Crystal & Space group & Method & Adsorption energy of atomic oxygen at the GGA-RPBE level [eV] \\
\hline
K1 O4 Rh2(010) slab & Pmmn, #59 & RPBE & 3.13 \\